Computed values

A magnesium-for-carbon substitution (Mg_C) in 4H-silicon carbide (P6_3mc, no. 186) (neutral defect at the C k site of the 4H polytype, off-site Mg after relaxation (similar to a vacancy–interstitial pair), isotropic average) was studied in r²SCAN + T-matrix and Boltzmann transport (remark: this method missed its lab check), where its threshold defect concentration (lowering the lattice thermal conductivity at 300 K by 10%) equals 2.8e+18 cm⁻³ and its threshold defect concentration (lowering the lattice thermal conductivity at 300 K by 50%) equals 4.6e+19 cm⁻³.